First-principles data

Compound; System; Functional; Remark; Initial-state ΔBE(O 1s) vs. the O mean in the defect-free film [eV]; Initial-state contribution to the O 1s binding energy shift, referenced to the same atom with no defect present [eV]
a-InGaZnO4 (low density, 5.53 g/cc); "O atom (bonded to 2 In and 1 Zn; 2.88 Å from the defect) at an O vacancy (charge +2; the missing O was bonded to 2 In and 1 Zn; nearest metals In at 2.2 Å, In at 2.4 Å, Zn at 2.6 Å, Zn at 3.7 Å and Zn at 3.7 Å)"; DFT (r2SCAN); "not checked against measurements; a learned potential made the glass; without the cell's charged background, about 0.2 eV higher per unit of positive charge; with the core hole its sign may differ"; 0.10; 0.52